First-principles data

1. Ag2HgSnSe2S2 (C2): r2SCAN+D3(BJ) V/N 25.8 Å3/atom
2. SbN9 (R-3): r2SCAN+D3(BJ) (remark: without LO-TO splitting) highest phonon wavenumber at q = 0 (without LO–TO splitting) 2217 1/cm
3. PtIr2Cu3 (P-6m2), +2.25% biaxial strain in the (0001) plane, other dimensions held: r2SCAN-L density of states within about 0.2 eV of the Fermi energy 1.226 states/eV per atom, total energy per atom referenced to zero strain 21.11 meV atom⁻¹, average in-plane stress (tensile positive) 10.71 GPa
4. orthorhombic LiGaSeS (I2₁2₁2₁), (001) in-plane biaxial strain of -0.75%: HSE calculated energy gap 3.68 eV